DFT results

We ran r²SCAN on r²SCAN+rVV10 geometries on a slab model of the orthorhombic Pbcn ZrO2 (100) surface (free-standing, 6 cation layers) (Miller indices referred to a 5.0 × 5.6 × 5.2 Å cell, 1 HF adsorbed per 29 Å² surface cell on each side) (remark: not checked against measurements) and found that its bulk energy of the parent phase with respect to monoclinic P21/c bulk is 125.9 meV per cation. When a freestanding (101)-oriented Hf0.5Zr0.5O2 thin film 8 cation layers thick, cut from the ferroelectric orthorhombic Pca2_1 phase (polar axis c, Hf and Zr in alternate planes, with 1 × (3 O replaced by 2 N) on each face per 37 Å² cell, faces named by its polarization as cut) is calculated with PBEsol on r²SCAN+rVV10 geometries (remark: not checked against measurements), the bulk energy of the parent phase with respect to monoclinic P21/c bulk is 55.2 meV per cation.